First-principles data

- hafnium zirconium nitride (HfZr₄N₆) (Cmcm), (130)-oriented surface: DFT-r2SCAN WF 2.35 eV
- LiCuP₂N₄ (I-4): DFT-r2SCAN V/N 9.4 Å³/atom
- bismuth gold oxide (BiAuO₂) (C2/c): DFT-HSE06 formation energy per atom -0.64 eV per atom
- WP3 (Pnma), (011) surface: DFT-r2SCAN surface energy 1.24 J m⁻²
- Ba5Sn2O9 (C2): DFT-HSE06 calculated band-gap energy 4.11 eV
- Sb₁₈IF₅₃ (P1), (111)-oriented surface: r²SCAN+rVV10 surface energy 0.30 J m⁻²
- Sr2CoRuO6 (C2/m), neutral O vacancy, O-rich: DFT-r2SCAN formation energy E_f 3.01 eV
- intermetallic Mn₃SnBi (R-3m): DFT-r2SCAN V/N 20.5 Å³/atom
- Y2ScNi (Pnma): revTPSS formation energy per atom -0.19 eV per atom
- ZnAl₂P₂S (P3m1): a search for surface states (r²SCAN) calculated E_g(surface) 1.17 eV
- rubidium cadmium oxide (Rb₂CdO₂) (P2/c): DFT-r2SCAN formation energy per atom -1.22 eV per atom
- AgBiS2 (P4/mmm), (113) surface: r²SCAN+rVV10 (remark: perhaps lowered by a distortion) surface energy 0.47 J m⁻²